Crystal & Space group & System & Functional & Remark & Result \\
\hline
ordered Zr$_{0.5}$Ti$_{0.5}$Pb & Pmma & substitutional tungsten impurity at the titanium site, with 25% tungsten & TPSS & - & density of states within about 0.4 eV of the Fermi level 0.715 states/eV per atom \\
silicon carbide (SiC) & Cm & substitutional aluminum impurity at the silicon site (site 5 of 5), 1-in-15 replacement & PBE & - & density of states within about 0.4 eV of the Fermi level 0.074 states/eV per atom \\
ZrPtSi$_2$ & Pmc2$_1$ & neutral platinum-on-zirconium antisite defect, supercell of 32 atoms & r2SCAN & - & density of states within about 0.4 eV of the Fermi level 0.409 states/eV per atom \\
NbSnS$_4$ & P3m1 & substitutional iron impurity at the niobium site, 1-in-4 replacement & PBE & doubtful & density of states within about 0.4 eV of the Fermi level 0.232 states/eV per atom \\
ReMo$_{3}$S$_{8}$ & Pmm2 & neutral S vacancy (VS) (site 3 of 4), 24-atom simulation cell & rev-vdW-DF2 & doubtful & density of states within about 0.4 eV of the Fermi level 0.335 states/eV per atom \\
Fe$_2$PtNi$_9$ & P4/mmm & - & LDA & - & density of states within about 0.4 eV of the Fermi level 1.082 states/eV per atom; spin polarisation near the Fermi level -50.39 %; largest spin moment on one atom 2.759 μB \\
WMoSi4 & P4/mmm & Mn substituting for W, 1 in 4 & PBE & - & density of states within about 0.4 eV of the Fermi level 0.166 states/eV per atom; spin polarisation near the Fermi level 10.58 %; net spin moment of the cell 0.663 μB; largest spin moment on one atom 0.752 μB \\
B2 NiAl & Pm-3m & - & LAK & - & density of states within about 0.4 eV of the Fermi level 0.440 states/eV per atom \\
BeTiCTe & R3m & neutral beryllium monovacancy, supercell of 28 atoms & RPBE & - & density of states within about 0.4 eV of the Fermi level 0.451 states/eV per atom \\
Ti$_5$Ga$_4$ & P6$_3$/mcm & neutral titanium monovacancy (11-fold site), supercell of 36 atoms & r2SCAN+SOC & - & density of states within about 0.4 eV of the Fermi level 0.919 states/eV per atom \\
YFe$_2$Si$_2$ & I4/mmm & substitutional antimony impurity at the silicon site, 1-in-10 replacement & LDA & doubtful & density of states within about 0.4 eV of the Fermi level 0.821 states/eV per atom \\
C49 hafnium digermanide & - & neutral hafnium self-interstitial, supercell of 30 atoms & optB88-vdW & - & density of states within about 0.4 eV of the Fermi level 0.328 states/eV per atom \\
YPt$_2$Si$_2$ & P4/nmm & neutral silicon monovacancy (4-fold site), supercell of 30 atoms & PBEsol & - & density of states within about 0.4 eV of the Fermi level 0.492 states/eV per atom \\
TaSiC$_2$ & P3m1 & substitutional vanadium impurity at the tantalum site, 1-in-9 replacement & PBE & - & density of states within about 0.4 eV of the Fermi level 0.414 states/eV per atom \\
MoVS4 & P-6m2 & - & PBE & - & density of states within about 0.4 eV of the Fermi level 0.316 states/eV per atom; spin polarisation near the Fermi level -16.59 %; largest spin moment on one atom 0.574 μB \\
Nb$_6$InSn & Pm$\bar{3}$ & neutral indium monovacancy, supercell of 32 atoms & PBE & doubtful: the average over energy may be far from the value at the Fermi level itself, and can even change the other way & density of states within about 0.4 eV of the Fermi level 1.289 states/eV per atom \\